According to r2SCAN ΔSCF on r2SCAN+rVV10 geometries, an O atom (bonded to H and O, and to Hf of the surface; donating an H bond to F; one of 2 alike) of intact adsorbed H2O2 on amorphous HfO2 with 6.7 F atoms/nm² (at a coverage of 0.84/nm²) (remark: not checked against measurements; one small patch, and a learned potential made the glass; the surface is metastable, as it has a lower form; a bond of the surface opens; less sure, as electrons probably drifted into a level that the hole pulls down) has a core-level O 1s binding-energy shift (relative to O bonded to H and O in gaseous H2O2) of -0.15 eV and a final-state (screening) part of the O 1s shift (relative to O bonded to H and O in gaseous H2O2) of -2.33 eV.